Computed values

HSE06 run on tetragonal Zn2Cu9Ge (space group P4/mmm, No. 123), neutral copper monovacancy (V_Cu) (site 3 of 4), relative to the pure elements, supercell of 48 atoms (remark: doubtful: it includes the strain energy of another functional's geometry) finished: formation energy = 1.03 eV
HSE06 run on tetragonal Bi3Hf2Cu (space group P-4m2, No. 115), mercury atom occupying a copper lattice site (Hg_Cu), sublattice concentration 1/4 finished: mean density of states in a window of roughly ±0.4 eV centred on EF = 0.429 states/eV per atom